First-principles data

Ru8Sr3O18 in C2/m was studied in r2SCAN, where its net magnetic moment equals 0.28 μB per atom. Within r2SCAN, Nb2Ge in P-62m (remark: the magnetic order is undecided) is found to have a net magnetic moment of 0.03 μB per atom.